cobalt in Fm-3m, [010] step on the (100) surface, vicinal model: unreconstructed (501), single-height steps, terrace width = 8.7 Å
functional: r2SCAN+rVV10 on rescaled PBEsol geometries
remark: such dipoles came out smaller than the few measured ones
step dipole moment per period (positive if it lowers the work function): 0.106 D